r2SCAN predicts that Co3InSnS2(01-15) surface (space group R-3m) (half a layer of CoSn termination above S) has a specific surface energy of 1.05 J m-2.

r2SCAN gives TbCr4Al8(110) surface (space group I4/mmm) (half a layer of Cr termination above 2 Al) a specific surface energy of 1.78 J m-2.

r2SCAN gives γ-CuMoO4(010) surface (space group P-1) (O termination above MoO, Cu, O, O and O) a specific surface energy of 0.47 J m-2.

r2SCAN gives Cu3PO4(10-12) surface (space group P-3m1) (2 Cu (out of Cu2O2) termination above O, 2 O (out of Cu2O2) and Cu) a specific surface energy of 0.44 J m-2.

r2SCAN gives the (100) surface of HfO2 (space group Pca21) (ending in O over O and Hf) a specific surface energy of 1.70 J m-2.

r2SCAN predicts that the (101) surface of TiIr (space group P4/mmm) (ending in TiIr over TiIr) has a specific surface energy of 1.85 J m-2.

r2SCAN gives Zn2OSe(110) surface (space group I-42d) (Zn termination above OSe) a specific surface energy of 0.58 J m-2.

r2SCAN predicts that the (001) surface of La2Ni5C3 (space group P4/mbm) (ending in half a plane of La2Ni over Ni4C3) has a specific surface energy of 1.58 J m-2.